Computed values

We ran LDA on Cs₃AgO (P6₃/mmc, no. 194) (under biaxial strain of -3% in the (101̄0) plane, other dimensions fixed) (remark: doubtful) and found that its electron band mass is 0.48 m0.
We ran r2SCAN on pyrite-type MgF₂ (under 5 GPa) and found that its electron band mass is 0.51 m0.
When MgPbZn₂Te₄ (P4̄m2, no. 115) is calculated with PBE+D3, the electron band mass is 0.26 m0.
We ran PBE+D2 on ScGe2SbTe5 (P3m1) (+1% uniaxial strain along [11-20]) and found that its electron band mass is 0.41 m0.
When Sc₂YAlO₆ (R3, no. 146) is calculated with PBE (remark: doubtful), the electron band mass is 1.82 m0.
When ordered ZnS₀.₂₅Se₀.₅Te₀.₂₅ (P3m1, no. 156) (under biaxial strain of +2.4% in the (0001) plane, other dimensions fixed) is calculated with PBEsol+D3(BJ), the electron band mass is 0.11 m0.
We ran PBE+D4 on TlCu₇O₄ (C2/m, no. 12) and found that its electron band mass is 0.18 m0.
When ordered Al₂S₁.₅Se₁.₅ (P2/m, no. 10) (+1.5% axial strain along [100] at fixed cross-section) is calculated with PBEsol+D3(BJ), the electron band mass is 0.29 m0.
When a sheet of ZrSSe (+2% biaxial strain in its plane) is calculated with PBEsol, the electron band mass is 0.47 m0.
When ordered SnSe₁.₂₅S₀.₇₅ (Cm, no. 8) (+1% axial strain along [100] at fixed cross-section) is calculated with PBE+D3, the electron band mass is 0.36 m0.
When LaTaO₄ (P4̄m2, no. 115) is calculated with PBEsol (remark: doubtful), the electron band mass is 0.83 m0.
We ran PBE+D3(BJ) on 1T-HfSe₂ (P3̄m1, no. 164) ((0001) biaxial strain, ε = +1%) (remark: doubtful: the gap is so narrow that the bands may be inverted) and found that its electron band mass is 0.44 m0.